Simulation summary

MgLu2SiO6 [R-3] was studied in PBEsol (remark: doubtful), where its hole effective mass (harmonic mean over directions) equals 2.197 m₀.
Within HSE06, Zr4WC4 [I4/m] is found to have a bulk modulus B of 219 GPa.